Task: estimate the rev-vdW-DF2 result for OH adsorbed on the Ir(111) surface with 1.2 preadsorbed EtCp ligands per nm² (1.61 nm² surface supercell).
Answer: shortest bond from adsorbate O to surface Ir 2.01 Å and O-H bond length within the adsorbate 0.98 Å